We ran PBEsol on the (010) face of W₂Ga₂Al₇ intermetallic [C2/m] (d_slab = 4.1 Å) and found that its vacuum work function is 4.0 eV.
We ran r2SCAN on Ca₄AgPd₃Zn₂ intermetallic [C2] and found that its avg. distance from Pd to its 10 NNs is 2.934 Å and its avg. distance from Ag to its 10 NNs is 2.979 Å.
We ran MS1 on cubic perovskite BaMoO₃ and found that its density of states within about 0.4 eV of the Fermi energy is 0.380 states/eV per atom.
We ran r2SCAN on the (110) face of IrPtNi₃Al₅ intermetallic [P4mm] (d_slab = 6.2 Å) and found that its vacuum work function is 4.9 eV.
When v_In[0] (site 2 of 4) in Au₅Ag₃In₆Sn₂ intermetallic [Pmm2] (32-atom supercell) is calculated with r2SCAN, the mean outward displacement of first-shell atoms from the defect site is -0.110 Å and the largest atomic shift in the host crystal is 0.261 Å.
We ran PBEsol on CsMgBi intermetallic [P4/nmm] and found that its hole effective mass m_h* harmonically averaged over directions is 0.390 m_e, its isotropic shear modulus μ (Hill approximation) is 11.11 GPa, its Young's modulus E in the Hill approximation is 27.46 GPa, its C11 is 42.52 GPa and its C12 is 5.70 GPa.
When Ba_Sr in strontium calcium zinc nitride (SrCa₂ZnN) [Pmmm] (site fraction 1/6) is calculated with optB88-vdW, the density of states within about 0.4 eV of the Fermi energy is 0.716 states/eV per atom.
We ran PBEsol on the (112̄0) face of potassium silver fluoride (KAgF₆) [R3̄m] (d_slab = 11.5 Å) and found that its conduction band minimum below the vacuum level is 8.2 eV.
We ran r²SCAN+SOC on scandium hafnium niobium nitride (Sc₂Hf₃NbN₆) [C2/m] and found that its density of states within about 0.4 eV of the Fermi energy is 0.247 states/eV per atom.
When S substituting for P (site 5 of 5) in Al6P5Sb [P3m1] (1 in 15) is calculated with rMS-RPBEl, the substitutional energy is 0.7 eV.
When Mg₄Ag₅Bi intermetallic [P4/mmm] is calculated with HISS, the calculated band-gap energy is 0.0 eV.
We ran HSE06 on ordered Hg₀.₇₅Zn₀.₂₅Se [I4̄2m] and found that its E_form is -0.4 eV atom⁻¹.